A pair made of a vacant Zr site and O-site F in HfZrO$_4$ (No. 7) (ordered alloy) was studied in HSE06 hybrid DFT (remark: F_O–v_Zr(+1) can rearrange into a lower defect; the host may rearrange around F_O–v_Zr(+1); F_O–v_Zr can rearrange into a lower defect; v_Zr(0) can rearrange into a lower defect; the host may rearrange around v_Zr(0); v_Zr can rearrange into a lower defect), where its binding energy of the complex for Fermi level at the host's own trapped hole's level (positive if bound) equals 0.53 eV. Within r2SCAN meta-GGA, Ga on Al's site next to Ga on Al's site in wurtzite AlN (P63mc) is found to have a binding energy of the complex for (Ga$_\text{Al}$-Ga$_\text{Al}$)$^{0}$ formed from Ga$_\text{Al}^{0}$ + Ga$_\text{Al}^{0}$ (positive if bound) of 0.00 eV. A pair made of a substitutional Se atom and a substitutional As atom in diamond cubic Si was studied in HSE06 hybrid DFT, where its binding energy of the complex for E$_F$ at the VBM (positive if bound) equals -0.67 eV, its binding energy of the complex for E$_F$ at midgap (positive if bound) equals 0.44 eV, its binding energy of the complex for E$_F$ at the CBM (positive if bound) equals 0.92 eV and its binding energy of the complex for neutral pair from neutral constituents (positive if bound) equals 0.92 eV. Si on Hf's site next to Sr on Hf's site in HfO2 (Pca21) was studied in HSE06 hybrid DFT (remark: some electrons of Si_Hf–Sr_Hf(-4) may be the host's own), where its binding energy of the complex for E$_F$ at the CBM (positive if bound) equals -0.11 eV. A pair made of Al-site Zn and Al-site C in α-Al$_2$O$_3$ (No. 167) was studied in r2SCAN meta-GGA (remark: C_Al–Zn_Al(-3) has rearranged away from the named sites; the host may rearrange around C_Al–Zn_Al(-3); the host may rearrange around C_Al(-2)), where its binding energy of the complex for (C$_\text{Al}$-Zn$_\text{Al}$)$^{3-}$ formed from C$_\text{Al}^{2-}$ + Zn$_\text{Al}^{-}$ (positive if bound) equals 0.11 eV. Within HSE06 hybrid DFT, a pair made of a vacant La site and La-site Sr in hexagonal La$_2$O$_3$ (No. 164) (remark: the host may rearrange around Sr_La–v_La(0); the host may rearrange around v_La(0)) is found to have a binding energy of the complex for neutral pair from neutral constituents (positive if bound) of 1.20 eV. Within HSE06 hybrid DFT, a pair made of an interstitial H atom and N-site C in sinoite (Si$_2$N$_2$O) (remark: C_N–H_i(-2) is lower with its parts further apart) is found to have a binding energy of the complex for (C$_\text{N}$-H$_\text{i}$)$^{2-}$ formed from C$_\text{N}^{-}$ + H$_\text{i}^{-}$ (positive if bound) of -0.61 eV. Within PBE0, a pair made of In-site Ga and O-site C in cubic In$_2$O$_3$ is found to have a binding energy of the complex for (C$_\text{O}$-Ga$_\text{In}$)$^{2+}$ formed from C$_\text{O}^{2+}$ + Ga$_\text{In}^{0}$ (positive if bound) of 1.15 eV. Within HSE06 hybrid DFT, a pair made of a vacant Sn site and O-site F in rutile SnO$_2$ (remark: the host may rearrange around F_O–v_Sn(0); F_O–v_Sn can rearrange into a lower defect; v_Sn(0) can rearrange into a lower defect; the host may rearrange around v_Sn(0); v_Sn can rearrange into a lower defect) is found to have a binding energy of the complex for neutral pair from neutral constituents (positive if bound) of 2.78 eV. Within HSE06 hybrid DFT, a pair made of an interstitial H atom and O-site N in cubic Y$_2$O$_3$ (No. 206) is found to have a binding energy of the complex for E$_F$ at midgap (positive if bound) of 1.85 eV, a binding energy of the complex for E$_F$ at the CBM (positive if bound) of -0.24 eV and a binding energy of the complex for neutral pair from neutral constituents (positive if bound) of 4.60 eV. A pair made of interstitial C and interstitial C in 4H-SiC (No. 186) was studied in r2SCAN meta-GGA, where its binding energy of the complex for (C$_\text{i}$-C$_\text{i}$)$^{2+}$ formed from C$_\text{i}^{+}$ + C$_\text{i}^{+}$ (positive if bound) equals 3.20 eV, its binding energy of the complex for (C$_\text{i}$-C$_\text{i}$)$^{+}$ formed from C$_\text{i}^{0}$ + C$_\text{i}^{+}$ (positive if bound) equals 4.31 eV and its binding energy of the complex for (C$_\text{i}$-C$_\text{i}$)$^{0}$ formed from C$_\text{i}^{0}$ + C$_\text{i}^{0}$ (positive if bound) equals 4.94 eV. A pair made of a vacant Si site and a vacant Ge site in zincblende SiGe (ordered alloy) was studied in r2SCAN meta-GGA (remark: v_Ge–v_Si can rearrange into a lower defect; v_Ge(0) can rearrange into a lower defect), where its binding energy of the complex for (Va$_\text{Ge}$-Va$_\text{Si}$)$^{+}$ formed from Va$_\text{Ge}^{0}$ + Va$_\text{Si}^{+}$ (positive if bound) equals 1.78 eV and its binding energy of the complex for (Va$_\text{Ge}$-Va$_\text{Si}$)$^{-}$ formed from Va$_\text{Ge}^{0}$ + Va$_\text{Si}^{-}$ (positive if bound) equals 1.87 eV. A pair made of a vacant P site and In-site Mg in zincblende InP was studied in HSE06 hybrid DFT, where its binding energy of the complex for (Mg$_\text{In}$-Va$_\text{P}$)$^{2+}$ formed from Mg$_\text{In}^{-}$ + Va$_\text{P}^{3+}$ (positive if bound) equals 1.02 eV and its binding energy of the complex for (Mg$_\text{In}$-Va$_\text{P}$)$^{0}$ formed from Mg$_\text{In}^{-}$ + Va$_\text{P}^{+}$ (positive if bound) equals 0.59 eV. As on Si's site next to interstitial H in α-quartz SiO2 (P3221) was studied in r2SCAN meta-GGA, where its binding energy of the complex for (As$_\text{Si}$-H$_\text{i}$)$^{0}$ formed from As$_\text{Si}^{-}$ + H$_\text{i}^{+}$ (positive if bound) equals 3.25 eV and its binding energy of the complex for (As$_\text{Si}$-H$_\text{i}$)$^{2-}$ formed from As$_\text{Si}^{-}$ + H$_\text{i}^{-}$ (positive if bound) equals -0.35 eV. Within HSE06 hybrid DFT, a pair made of an interstitial H atom and As-site Si in zincblende GaAs is found to have a binding energy of the complex for (Si$_\text{As}$-H$_\text{i}$)$^{0}$ formed from Si$_\text{As}^{-}$ + H$_\text{i}^{+}$ (positive if bound) of 0.91 eV. A pair made of a vacant Ca site and F-site O in fluorite CaF$_2$ was studied in r2SCAN meta-GGA (remark: O_F–v_Ca can rearrange into a lower defect; the host may rearrange around O_F(+1); the host may rearrange around v_Ca(+1); a lower state of v_Ca(+1) may be missing), where its binding energy of the complex for (O$_\text{F}$-Va$_\text{Ca}$)$^{2+}$ formed from O$_\text{F}^{+}$ + Va$_\text{Ca}^{+}$ (positive if bound) equals 2.56 eV. A pair made of a vacant Ge site and Ge-site Sb in tetragonal GeO$_2$ was studied in PBE0 (remark: v_Ge(-4) may not be converged; v_Ge can rearrange into a lower defect), where its binding energy of the complex for (Sb$_\text{Ge}$-Va$_\text{Ge}$)$^{3-}$ formed from Sb$_\text{Ge}^{+}$ + Va$_\text{Ge}^{4-}$ (positive if bound) equals 1.86 eV. Within HSE06 hybrid DFT, a pair made of B-site Si and B-site Si in cubic BAs (No. 216) is found to have a binding energy of the complex for E$_F$ at the VBM (positive if bound) of -0.47 eV, a binding energy of the complex for E$_F$ at midgap (positive if bound) of -0.47 eV, a binding energy of the complex for E$_F$ at the CBM (positive if bound) of 0.25 eV and a binding energy of the complex for neutral pair from neutral constituents (positive if bound) of 0.25 eV. Within HSE06 hybrid DFT, Cl on Se's site next to a vacancy of Zn in zinc-blende ZnSe (F-43m) (remark: the host may rearrange around Cl_Se–v_Zn(+1)) is found to have a binding energy of the complex for (Cl$_\text{Se}$-Va$_\text{Zn}$)$^{+}$ formed from Cl$_\text{Se}^{+}$ + Va$_\text{Zn}^{0}$ (positive if bound) of 0.74 eV. Within HSE06 hybrid DFT, a pair made of Si-site P and Si-site B in hafnon (HfSiO$_4$) is found to have a binding energy of the complex for E$_F$ at the VBM (positive if bound) of -0.23 eV, a binding energy of the complex for E$_F$ at midgap (positive if bound) of 0.27 eV and a binding energy of the complex for neutral pair from neutral constituents (positive if bound) of 5.79 eV. A pair made of O-site N and O-site F in InGaZnO$_4$ (No. 10) (ordered alloy) was studied in HSE06 hybrid DFT (remark: F_O–N_O(+4) may not be converged; the host may rearrange around N_O(+3); N_O(+3) may not be converged), where its binding energy of the complex for (F$_\text{O}$-N$_\text{O}$)$^{4+}$ formed from F$_\text{O}^{+}$ + N$_\text{O}^{3+}$ (positive if bound) equals -1.50 eV. Within HSE06 hybrid DFT, a pair made of a substitutional Sb atom and a substitutional In atom in diamond-cubic Ge is found to have a binding energy of the complex for E$_F$ at the VBM (positive if bound) of 0.43 eV, a binding energy of the complex for E$_F$ at midgap (positive if bound) of 0.43 eV, a binding energy of the complex for E$_F$ at the CBM (positive if bound) of 0.43 eV and a binding energy of the complex for neutral pair from neutral constituents (positive if bound) of 1.18 eV. Within HSE06 hybrid DFT, a pair made of an interstitial H atom and a vacant Te site in zincblende CdTe (No. 216) is found to have a binding energy of the complex for E$_F$ at the VBM (positive if bound) of -0.55 eV, a binding energy of the complex for E$_F$ at midgap (positive if bound) of 0.82 eV, a binding energy of the complex for E$_F$ at the CBM (positive if bound) of 1.30 eV and a binding energy of the complex for neutral pair from neutral constituents (positive if bound) of 1.57 eV. Within HSE06 hybrid DFT, a pair made of Zr-site Mg and Zr-site Ga in monoclinic ZrO$_2$ is found to have a binding energy of the complex for E$_F$ at midgap (positive if bound) of -0.16 eV and a binding energy of the complex for E$_F$ at the CBM (positive if bound) of -0.16 eV.